DFT-PBEsol predicts that Ru3Hf2N5 (I4/mmm) (keeping the Hf2Ti3N5 lattice) has a magnetization M of 0.10 μ_B/atom.
AM05 gives Sn2FeBa3O9 (P-3m1) (at a pressure of 5 GPa) a magnetization M of 0.27 μ_B/atom.
DFT (r2SCAN) gives EuLi2GeS4 (I-42m) (biaxially strained by +1.5% in the (100) plane) a magnetization M of 0.88 μ_B/atom.
TASK gives TbKCs2Cl6 (P4/mmm) (P4/mmm-ordered, unlike-pair fraction 67%) a magnetization M of 0.60 μ_B/atom.
SCAN predicts that Pt4RhFe (Amm2) (keeping the FeRhNi4 lattice) has a magnetization M of 0.67 μ_B/atom.
hybrid DFT (HSE06) predicts that Ba2MnP2O8 (C2/m) (+1.6% biaxial strain in the (001) plane, other dimensions held) has a magnetization M of 0.38 μ_B/atom.
DFT-PBEsol gives AlRe2V3 (P4/mmm) (keeping the V3Ta2Al lattice) a magnetization M of 0.09 μ_B/atom.
DFT (LDA) gives Sr3Ni2O5 (Cmmm) a magnetization M of 0.05 μ_B/atom.